Computed values

(010) CsZnInP<sub>2</sub> surface (C2/m, no. 12), 4.2 Å thick film by LDA (remark: doubtful: it includes the strain energy of another functional's geometry) → surface energy 0.50 J/m2
CsLiMgS<sub>2</sub> (C2/m, no. 12), V<sub>Cs</sub><sup>×</sup> defect, 30-atom supercell, referenced to the pure elements by HSE (remark: doubtful: it includes the strain energy of another functional's geometry) → defect formation energy 3.95 eV
L12 Pt<sub>3</sub>Ag, Al<sub>Pt</sub> defect, 1 of 24 replaced by GGA-PBEsol → substitution energy -2.03 eV
Nb₃WCN₃ (No. 156) by GGA-PBEsol → density of states within about 0.4 eV of the Fermi level 0.181 states/eV per atom
ScPbIO<sub>6</sub> (P312, no. 149), V<sub>O</sub><sup>×</sup> defect, periodic cell with 27 atoms by optB88-vdW → calculated widest gap near the Fermi level 1.925 eV, calculated gap between filled and empty levels 1.925 eV
tellurium disulfide (TeS<sub>2</sub>) (C2, no. 5), free-standing 2D crystal, 4-layer stack by HSE06+D3 → mean distance to the nearest neighbour 2.175 Å, height between the outermost atoms 14.38 Å, mean spacing of the layers 4.281 Å
Zr<sub>2</sub>Ir<sub>3</sub>PtSi<sub>4</sub> (P-4m2, no. 115), Zr<sub>i</sub><sup>×</sup> defect, 30-atom supercell, referenced to the pure elements by r²SCAN → defect formation energy 4.59 eV
CrTe<sub>3</sub>Se<sub>8</sub> (P-3m1, no. 164) by r2SCAN+rVV10 → net moment 0.17 μB/atom
Ni<sub>3</sub>GeS<sub>4</sub> (I-42m, no. 121), Al<sub>Ni</sub> defect (site 1 of 2), 1 of 12 replaced by r²SCAN → density of states within about 0.4 eV of the Fermi level 0.683 states/eV per atom
RbAu2AsS4 (I222), (100) surface, 9.3 Å film by HSE → ionization energy 6.07 eV
HfTa<sub>2</sub>Te<sub>6</sub> (C2/m, no. 12), free-standing 2D crystal, 1 ML by HSE06+D3(BJ) → calculated band gap 0.00 eV
SnGeTe<sub>3</sub> (P-31m, no. 162), free-standing 2D crystal, 1 ML by LDA → energy of formation -0.04 eV/atom
PbGe<sub>3</sub>STe<sub>2</sub>Se (Cm, no. 8) by WC → energy of formation -0.22 eV/atom
copper germanate (CuGeO<sub>3</sub>) (P2<sub>1</sub>/c, no. 14), (010) facet, 6.8 Å thick film by HISS → largest spin moment on one atom 0.765 μB
Y<sub>2</sub>CoSi<sub>2</sub> (C2/m, no. 12) by r²SCAN → lattice constant a 10.43 Å, lattice constant b 4.151 Å, lattice constant c 9.995 Å, density 5.150 g/cm³, mean distance to the nearest neighbour 2.583 Å, β of the conventional cell 119.2 °
Nb<sub>2</sub>WS<sub>4</sub>Se<sub>2</sub> (Cm, no. 8), free-standing 2D crystal, 2-layer stack by HISS+SOC → calculated band gap 0.00 eV
Sr<sub>2</sub>Rh<sub>3</sub>PtGa<sub>4</sub> (P-4m2, no. 115), Pt<sub>Ga</sub><sup>×</sup> defect (site 2 of 3), periodic cell with 30 atoms by r2SCAN+rVV10 → density of states within about 0.4 eV of the Fermi level 0.404 states/eV per atom
ordered Na<sub>0.5</sub>Li<sub>1.5</sub>CO<sub>3</sub> (P-3m1, no. 164) by RPA@r2SCAN (remark: doubtful: the cell and its end members may not have kept one structure) → energy of mixing from Na2CO3 and Li2CO3 in the P63/mmc structure 37.52 meV/atom
Rh<sub>4</sub>Ni<sub>5</sub>, slab cut parallel to the (100) plane, ~8 Å slab cut parallel to the {110} planes of the cubic parent structure by GGA-PBEsol → lattice constant a 3.598 Å, lattice constant b 7.725 Å, mean distance to the nearest neighbour 2.455 Å, height between the outermost atoms 6.327 Å
CoPt<sub>3</sub>Ni<sub>4</sub> (P4/mmm, no. 123), Mn<sub>Pt</sub> defect (site 2 of 2), with 8.33% manganese by r2SCAN+rVV10 (remark: doubtful: the cell may not be fully relaxed) → net spin moment of the cell 29.26 μB
Nb<sub>2</sub>MoSi<sub>2</sub> (P4/mbm, no. 127), Ta<sub>Mo</sub> defect, 1 of 6 replaced by r²SCAN → lattice constant a 6.608 Å, lattice constant c 3.527 Å, mean distance from the doped site to its 4 nearest neighbours 2.632 Å, change in volume per atom 0.508 %
RbKZnGe (Amm2, no. 38) by SevenNet-0+D3(BJ) (machine-learned potential) → volume 31.5 Å³/atom
Nb<sub>2</sub>Cr<sub>3</sub>Si (P6<sub>3</sub>/mmc, no. 194) by HSE → density of states within about 0.4 eV of the Fermi level 0.322 states/eV per atom, shear modulus (Hill average) 133.5 GPa, Young's modulus (Hill average) 340.6 GPa, elastic constant C11 442.1 GPa, elastic constant C12 174.4 GPa, elastic constant C13 145.5 GPa
(010) CoCrP<sub>2</sub> surface (P2<sub>1</sub>/m, no. 11), 6.1 Å thick film by r²SCAN → calculated band gap 0.00 eV
theta-manganese mononitride, Cd<sub>Mn</sub> defect, 1 of 16 replaced by HSE → density of states within about 0.4 eV of the Fermi level 0.194 states/eV per atom, spin polarisation near the Fermi level 12.34 %, net spin moment of the cell 5.05 μB, largest spin moment on one atom 3.776 μB
BaPt<sub>2</sub>Cu<sub>3</sub> (P6/mmm, no. 191) by PET-OMAD-S (machine-learned potential) → elastic constant C44 56.39 GPa, Poisson's ratio (Hill average) 0.330, longitudinal speed of sound in a polycrystal 3.788 km/s, transverse speed of sound in a polycrystal 1.909 km/s, elastic Debye temperature 245.8 K
zirconium disilicide (ZrSi<sub>2</sub>) (C2/c, no. 15), Sr<sub>Zr</sub> defect, 1 of 10 replaced by r2SCAN+rVV10 → density of states within about 0.4 eV of the Fermi level 0.196 states/eV per atom
Mo<sub>9</sub>NiSi<sub>6</sub> (C2, no. 5), V<sub>Mo</sub><sup>×</sup> defect (15-fold site), 32-atom supercell, referenced to the pure elements by LDA (remark: doubtful: it includes the strain energy of another functional's geometry) → defect formation energy 2.30 eV
LaPtPd<sub>4</sub> (Cmmm, no. 65) by MACE-MPA-0 (machine-learned potential) → shear modulus (Hill average) 49.47 GPa, Young's modulus (Hill average) 131.2 GPa, Poisson's ratio (Hill average) 0.327, longitudinal speed of sound in a polycrystal 4.180 km/s, transverse speed of sound in a polycrystal 2.121 km/s, elastic Debye temperature 264.7 K
(010) MgSc<sub>3</sub>Zn surface (Cmcm, no. 63), 9.5 Å thick film by r²SCAN → surface energy 1.35 J/m2
PbCd<sub>3</sub>Se<sub>4</sub> (Pm, no. 6) by LDA (remark: doubtful: it includes the strain energy of another functional's geometry) → energy of formation -0.42 eV/atom
Co<sub>2</sub>Pt<sub>4</sub>Ni<sub>3</sub> (C2/m, no. 12) by EAM (force field) → bulk modulus 200 GPa